DFT results

ZrSiP (space group Pnma, No. 62) by DFT (PBEsol) -> magnetization M 0.0 μB/atom
Li5Al3Si2P2 (space group I-4m2) by hybrid DFT (HSE06) -> magnetization M 0.0 μB/atom
Sr3GeSe3S (space group R3m, No. 160) by r2SCAN+rVV10 -> magnetization M 0.0 μB/atom
Rb2HgS2 (space group I4/mmm, No. 139) by r2SCAN+rVV10 -> magnetization M 0.0 μB/atom